DFT results

Within a mean-field microkinetic model on r2SCAN+rVV10//rev-vdW-DF2 (worse than guessing on published processes), thermal Ru ALD on Ru(0001) using a Ru(EtCp)2/O3/H2 pulse sequence (doses: 10 Pa for 2 s then 100 Pa for 10 s then 100 Pa for 10 s, with 5 s purges) (remark: this model missed its lab check; the model has no sink for the precursor's carbon, so any that stays limits growth; no growth of Ru, with solid RuO2 favoured; that may be false, as this functional puts deposition too far uphill) is found to have a net Ru loading per cycle at T = 100 °C of 0.00 atoms/nm². Within a mean-field microkinetic model on optB88-vdW//rev-vdW-DF2 (worse than guessing on published processes), thermal ALD of RuSi on Ru/Si-terminated CsCl-type RuSi(110) from Ru(chd)(CO)3, then SiH4, then H2 (doses: 10 Pa for 2 s then 100 Pa for 10 s then 100 Pa for 10 s, with 5 s purges, chd: 1,3-cyclohexadiene) (remark: this model missed its lab check; growth from the precursor alone may be false; the model has no sink for the precursor's carbon, so any that stays limits growth; unlimited, CVD-like growth from an endless supply of gas, off the film's composition, with solid C favoured) is found to have a net Ru loading per cycle at T = 400 °C of 5.4 atoms/nm² and a net Si loading per cycle at T = 400 °C of 8.1 atoms/nm².